Computed values

HSE06 run on tetragonal Bi2FeO6 in P42/mnm, no. 136 finished: max abs(m) in Fe atomic spheres = 4.02 Bohr magnetons
r2SCAN run on NbPt6Cu in P4/mmm finished: average Bader volume per Nb atom = 11.3 Å3, average Bader volume per Pt atom = 16.4 Å3, average Bader volume per Cu atom = 10.4 Å3
r2SCAN run on tetragonal Na2EuSiO4 in I-42m, no. 121 finished: separation of the two highest valence bands in the VBM spin channel = 0.00 eV
r2SCAN run on tetragonal HfPdZn in P4/mmm, no. 123 finished: Hf 5d projected DOS at the Fermi level (states/eV per Hf atom) = 0.57, Pd 4d projected DOS at the Fermi level (states/eV per Pd atom) = 0.070, Zn 3d projected DOS at the Fermi level (states/eV per Zn atom) = 0.009
r2SCAN run on Ta2NbZn in P4/mmm finished: Nb NQCC (absolute value) = 39.2 MHz, highest Nb NQR frequency = 6.54 MHz, electric field gradient (EFG) Vzz at zinc nuclei = -2.69 ×10²¹ V/m², Zn-site field-gradient asymmetry parameter = 0.00, Zn NQCC (absolute value) = 7.95 MHz, highest Zn NQR frequency = 2.38 MHz
r2SCAN run on Mo3Al8 in C2/m finished: B/G ratio = 1.32, P-wave velocity VP = 7.78 km s⁻¹, shear wave velocity = 4.77 km s⁻¹, average speed of sound = 5.27 km s⁻¹, ΘD = 637 K, minimum phonon thermal conductivity = 1.6 W/mK
r2SCAN+rVV10 run on tetragonal In12Bi3Sb in P4/mmm, no. 123 finished: ε2 at 0.5 eV excluding the intraband (Drude) term = 132, ε2 at 0.75 eV excluding the intraband (Drude) term = 99, ε2 at 1 eV excluding the intraband (Drude) term = 65, ε2 at 1.25 eV excluding the intraband (Drude) term = 48, ε2 at 1.5 eV excluding the intraband (Drude) term = 36, ε2 at 2 eV excluding the intraband (Drude) term = 19
r2SCAN+rVV10 run on monoclinic AsTeS3 in P21/c, no. 14 finished: m*h,b = 0.24 m_e, effective hole mass mh along the reciprocal axis a* = 0.58 m_e, hole effective mass along the c axis = 1.3 m_e